Calculated properties

monoclinic Ga$_2$O$_3$, Ag at the Ga position (Ag$_\text{Ga}$), charge state +1, total spin 1/2, Ga site with CN = 6 (avg. Ga–O 2.00 Å), point group ≈ C1 / DD-PBE0 on HSE06 geometries / total spin population on the Ag atoms: 0.30 electrons / total spin population on the Ga atoms: -0.01 electrons / total spin population on the O atoms: 0.70 electrons
sapphire (Al$_2$O$_3$), Ag at the Al position (Ag$_\text{Al}$), defect charge -1, electron spin 1/2, point symmetry ~C1 / PBEsol on HSE06 geometries / total spin population on the Ag atoms: 0.46 electrons / total spin population on the Al atoms: 0.00 electrons / total spin population on the O atoms: 0.54 electrons
wurtzite ZnO, S-Ag pair (S$_\text{O}$–Ag$_\text{Zn}$), S = 1/2 center, net charge 0, symmetry ~C3v / PBEsol on HSE06 geometries / total spin population on the Ag atoms: 0.30 electrons / total spin population on the O atoms: 0.36 electrons / total spin population on the S atoms: 0.28 electrons / total spin population on the Zn atoms: 0.07 electrons